YSn (Cmcm, #63) | r2SCAN | D_calc 6.26 g/cm³ | energy relative to competing phases -17 meV atom⁻¹ | crystal binding energy relative to isolated atoms 4.54 eV/atom | density of states at the Fermi level 0.53 per eV per atom
AlCrO4F (P41212, #92) | r2SCAN+rVV10 | D_calc 2.85 g/cm³ | energy relative to competing phases -16 meV atom⁻¹ | crystal binding energy relative to isolated atoms 5.36 eV/atom
Cu3SnO5 (P212121) | r2SCAN+U | D_calc 6.53 g/cm³ | energy relative to competing phases 77 meV atom⁻¹
CaTi5Ag (P6/mmm, #191) | r2SCAN | D_calc 4.65 g/cm³ | energy relative to competing phases 299 meV atom⁻¹ | crystal binding energy relative to isolated atoms 3.84 eV/atom | density of states at the Fermi level 1.02 per eV per atom
Cr5Co3P4 (Pm, #6) | r2SCAN | D_calc 6.60 g/cm³ | energy relative to competing phases -14 meV atom⁻¹ | crystal binding energy relative to isolated atoms 4.29 eV/atom | density of states at the Fermi level 0.39 per eV per atom
BaIn2Ge2As2 (R3m, #160) | r2SCAN+rVV10 | D_calc 5.64 g/cm³ | energy relative to competing phases 97 meV atom⁻¹ | crystal binding energy relative to isolated atoms 3.59 eV/atom | density of states at the Fermi level 0.02 per eV per atom
Mn5FeIr3 (Cmcm, #63) | r2SCAN | D_calc 12.28 g/cm³ | energy relative to competing phases 50 meV atom⁻¹ | crystal binding energy relative to isolated atoms 5.02 eV/atom | density of states at the Fermi level 0.48 per eV per atom
Bi2O3 (R3) | r2SCAN | D_calc 8.14 g/cm³ | crystal binding energy relative to isolated atoms 3.75 eV/atom [experimental value: Bi2O3 (P21/c): cohesive energy = 1735.6 kJ/mol (298 K, enthalpy of atomisation at 298.15 K); Bi2O3 (monoclinic, P21/c): density = 9200 kg/m³]
Ni5B3 (P4/mmm, #123) | r2SCAN | D_calc 7.49 g/cm³ | energy relative to competing phases 146 meV atom⁻¹ | crystal binding energy relative to isolated atoms 5.37 eV/atom | density of states at the Fermi level 0.37 per eV per atom
Sc2Re (R-3m) | r2SCAN | D_calc 7.49 g/cm³ | energy relative to competing phases 74 meV atom⁻¹ | crystal binding energy relative to isolated atoms 5.32 eV/atom | density of states at the Fermi level 1.03 per eV per atom
SbAs (R-3m) | r2SCAN+rVV10 | D_calc 6.25 g/cm³ | energy relative to competing phases 13 meV atom⁻¹ | crystal binding energy relative to isolated atoms 2.93 eV/atom | density of states at the Fermi level 0.07 per eV per atom [experimental value: SbAs (stibarsen, R-3m): density = 6.307 g/cm³ (calculated from X-ray cell)]
CuAu-ordered Ga2SbAs (P-4m2) | r2SCAN+rVV10 | D_calc 5.49 g/cm³ | energy relative to competing phases 35 meV atom⁻¹ | crystal binding energy relative to isolated atoms 3.27 eV/atom
rhombohedral iron trifluoride | r2SCAN+U | D_calc 3.66 g/cm³ [experimental value: density = 3.52 g/cm³ (D0_12)]
Be3In2O4 (Cmm2) | r2SCAN | D_calc 5.10 g/cm³ | energy relative to competing phases 50 meV atom⁻¹ | crystal binding energy relative to isolated atoms 5.34 eV/atom | density of states at the Fermi level 0.04 per eV per atom
Ni7Fe10O24 (P3m1) | r2SCAN | D_calc 5.30 g/cm³ | energy relative to competing phases 41 meV atom⁻¹ | crystal binding energy relative to isolated atoms 5.04 eV/atom | density of states at the Fermi level 0.18 per eV per atom
Mn4AlSnGe (P4/nmm, #129) | r2SCAN | D_calc 6.62 g/cm³ | energy relative to competing phases 61 meV atom⁻¹ | crystal binding energy relative to isolated atoms 3.50 eV/atom | density of states at the Fermi level 0.35 per eV per atom
Zn3NiTe5 (P1) | r2SCAN+rVV10 | D_calc 6.10 g/cm³ | energy relative to competing phases 209 meV atom⁻¹ | crystal binding energy relative to isolated atoms 2.73 eV/atom | density of states at the Fermi level 0.24 per eV per atom
Mn6CuGaN2 (Amm2, #38) | r2SCAN | D_calc 6.72 g/cm³ | energy relative to competing phases 41 meV atom⁻¹ | crystal binding energy relative to isolated atoms 3.91 eV/atom | density of states at the Fermi level 0.47 per eV per atom
BaCl2 (barium chloride) (P63/mmc, #194) | r2SCAN+rVV10 | D_calc 4.21 g/cm³ | energy relative to competing phases 93 meV atom⁻¹ | crystal binding energy relative to isolated atoms 4.55 eV/atom [experimental value: BaCl2 (Pnma): density = 3.856 g/cm³ (297 K), cohesive energy = 1282 kJ/mol (298 K, standard enthalpy of atomisation)]
U2Ir3Si (P63/mmc, #194) | r2SCAN | D_calc 17.54 g/cm³ | crystal binding energy relative to isolated atoms 7.04 eV/atom | density of states at the Fermi level 0.827 per eV per atom
Cs3HSe2O8 (C2/m, #12) | r2SCAN | D_calc 4.16 g/cm³ | energy relative to competing phases -5 meV atom⁻¹ | crystal binding energy relative to isolated atoms 3.68 eV/atom
Ba2Ge2Bi (Fmmm, #69) | r2SCAN | D_calc 5.83 g/cm³ | energy relative to competing phases 96 meV atom⁻¹ | crystal binding energy relative to isolated atoms 3.54 eV/atom | density of states at the Fermi level 0.31 per eV per atom
HfNb2S2 (I4mm, #107) | MS2 | D_calc 7.97 g/cm³ | density of states at the Fermi level 0.29 per eV per atom
Be6SiP2S (P-4m2) | r2SCAN+rVV10 | D_calc 2.23 g/cm³ | energy relative to competing phases 119 meV atom⁻¹ | crystal binding energy relative to isolated atoms 4.14 eV/atom
Zr2SiN4 (Pmma, #51) | r2SCAN | D_calc 5.33 g/cm³ | energy relative to competing phases 80 meV atom⁻¹ | crystal binding energy relative to isolated atoms 6.58 eV/atom | density of states at the Fermi level 0.10 per eV per atom
NaBa2Fe3O7 (P-421m, #113) | r2SCAN+U | D_calc 4.80 g/cm³ | energy relative to competing phases 40 meV atom⁻¹
Ba2Mg3O5 (Pmmn) | r2SCAN | D_calc 4.98 g/cm³ | crystal binding energy relative to isolated atoms 5.18 eV/atom
CrAgIn8 (P4mm, #99) | r2SCAN | D_calc 7.39 g/cm³ | crystal binding energy relative to isolated atoms 2.55 eV/atom | density of states at the Fermi level 0.39 per eV per atom
Ir2AsO5 (Immm, #71) | r2SCAN+rVV10 | D_calc 10.46 g/cm³ | energy relative to competing phases 159 meV atom⁻¹ | crystal binding energy relative to isolated atoms 4.96 eV/atom | density of states at the Fermi level 0.19 per eV per atom
TiCo3B2 (P6/mmm) | r2SCAN | D_calc 7.10 g/cm³ | crystal binding energy relative to isolated atoms 5.58 eV/atom | density of states at the Fermi level 0.437 per eV per atom
NiP (nickel monophosphide) (Pbca, #61) | r2SCAN | D_calc 5.96 g/cm³ | energy relative to competing phases 17 meV atom⁻¹ | crystal binding energy relative to isolated atoms 4.49 eV/atom | density of states at the Fermi level 0.29 per eV per atom
Sc2V2SnGe (I4mm) | r2SCAN | D_calc 5.47 g/cm³ | energy relative to competing phases 58 meV atom⁻¹ | crystal binding energy relative to isolated atoms 4.65 eV/atom | density of states at the Fermi level 0.39 per eV per atom